Simulation summary

formula  symmetry  functional  remark  alloy formation enthalpy from the F222 parent compounds Sr4SiGeO8 and Ca4SiGeO8 [meV/atom]
SrCa3SiGeO8  C2  vdW-DF-cx  doubtful: it includes the strain energy of another functional's geometry  3.400